Simulation summary

Formula; System; Method; Remark; Result
one CH4 molecule on free-standing monolayer h-BN with a ten-atom, two-ring pore whose 8 edge atoms are each terminated by one H; the relaxed defect's two sides differ, and one is called the upper; HSE06-D3(BJ) on r2SCAN+rVV10 geometries; r2SCAN+rVV10 missed its lab check on the few such cases measured; adsorption energy (in its physisorption well on the upper side on the way in, negative if bound) -0.111 eV
atomic chlorine on W(100); 1.2 Cl atoms/nm², most stable site; rev-vdW-DF2; this method missed its lab check on pure metals; adsorption energy (Cl taken from gaseous HCl minus ½ H2, negative if exothermic) -2.36 eV
H-covered InP(001)-2×2; reaction Sb2(g) → Sb2* (adsorption of a growth species), one H on each dimer, 1.39 nm² cell; r2SCAN+rVV10; not checked against measurements; adsorption energy (negative if bound) -1.24 eV
isolated NO molecule on unsupported graphene with a V_6 pore (one hexagon removed) lined by 6 O atoms in place of C; -; r2SCAN+rVV10; r2SCAN+rVV10 missed its lab check on the few such cases measured; "adsorption energy (in its physisorption well on the way in, negative if bound) -0.181 eV; adsorption energy (in its physisorption well on the way out, negative if bound) -0.117 eV; barrier to pass through the sheet from its deepest physisorption well 0.128 eV"
atomic phosphorus on Ru(10-10); 1.4 P atoms/nm², most stable site; BEEF-vdW on rescaled rev-vdW-DF2 geometries; the same calculation in rev-vdW-DF2 missed its lab check on pure metals; adsorption energy (P taken from gaseous PH3 minus 3/2 H2, negative if exothermic) -2.44 eV